First-principles data

NbTaP2 (Imm2, No. 44), neutral vacant P site (next to 4 Nb and 2 Ta), -2% biaxial strain in the (001) plane ({001} in the parent tetragonal cell), 36-atom supercell / DFT (PBE) / average outward displacement of the defect's nearest neighbors: -0.003 Å / largest displacement of a host atom: 0.041 Å
β-K2CO3, neutral vacant O site (site 2 of 2), supercell of 36 atoms / DFT (r2SCAN) / average outward displacement of the defect's nearest neighbors: -0.306 Å / largest displacement of a host atom: 0.306 Å
2H-WSSe, neutral S antisite on the W site, supercell of 24 atoms / PBE+D3(BJ) / average outward displacement of the defect's nearest neighbors: 0.081 Å / largest displacement of a host atom: 0.141 Å
Zn2SeS (P3m1, No. 156), neutral vacant S site (site 2 of 2), supercell of 32 atoms / DFT (r2SCAN) / average outward displacement of the defect's nearest neighbors: -0.095 Å / largest displacement of a host atom: 0.723 Å
AlGaScN3 (Imm2, No. 44), neutral vacant Ga site, supercell of 30 atoms / DFT (PBE) / average outward displacement of the defect's nearest neighbors: 0.122 Å / largest displacement of a host atom: 0.172 Å
SnGeO4 (Pnc2, No. 30), neutral Ge antisite on the Sn site, supercell of 24 atoms / DFT (PBEsol) / average outward displacement of the defect's nearest neighbors: -0.106 Å / largest displacement of a host atom: 0.147 Å
MoTaS2Se2 (P3m1, No. 156), neutral vacant Se site (next to 3 Ta), supercell of 24 atoms / PBE+D3(BJ) / average outward displacement of the defect's nearest neighbors: 0.149 Å / largest displacement of a host atom: 0.331 Å
ZrHfBr8 (P2, No. 3), neutral vacant Br site (site 4 of 4), supercell of 30 atoms / PBE+D3(BJ) / average outward displacement of the defect's nearest neighbors: 0.342 Å / largest displacement of a host atom: 0.435 Å
LiMg14Sn (Amm2), neutral Mg vacancy (site 6 of 7), 32-atom cell / DFT (r2SCAN) / average outward displacement of the defect's nearest neighbors: -0.036 Å / largest displacement of a host atom: 0.085 Å
HfSiC2 (Cmc2_1, No. 36), neutral vacant Si site, 32-atom supercell, +1.5% in-plane biaxial strain, (10-10)-oriented in the ordered crystal's frame / DFT (PBEsol) (remark: doubtful: the cells may differ in a second way, such as a distortion that only some of them made, so their differences needn't come from the stated change) / average outward displacement of the defect's nearest neighbors: 0.566 Å / largest displacement of a host atom: 1.489 Å
Sn2S3Te (P3m1, No. 156), neutral vacant Sn site (next to 3 S and 3 Te), supercell of 24 atoms / PBE+D3(BJ) / average outward displacement of the defect's nearest neighbors: 0.022 Å / largest displacement of a host atom: 0.993 Å
A15 OsNb3, neutral Os antisite on the Nb site, supercell of 32 atoms / DFT (PBE) / average outward displacement of the defect's nearest neighbors: -0.019 Å / largest displacement of a host atom: 0.038 Å
scheelite-type ZrSiO4, neutral vacant Zr site, supercell of 24 atoms / DFT (PBE) / average outward displacement of the defect's nearest neighbors: 0.143 Å / largest displacement of a host atom: 0.251 Å
Al3GaMg2O8 (R-3m, No. 166), neutral vacant Al site, supercell of 28 atoms / DFT (r2SCAN) / average outward displacement of the defect's nearest neighbors: 0.192 Å / largest displacement of a host atom: 0.255 Å
TiSiO4 (F-43m, No. 216), neutral vacant Si site, supercell of 24 atoms / DFT (PBEsol) / average outward displacement of the defect's nearest neighbors: -0.058 Å / largest displacement of a host atom: 0.058 Å
Heusler SnFeRu2, neutral vacant Ru site, supercell of 32 atoms / DFT (PBEsol) / average outward displacement of the defect's nearest neighbors: -0.087 Å / largest displacement of a host atom: 0.159 Å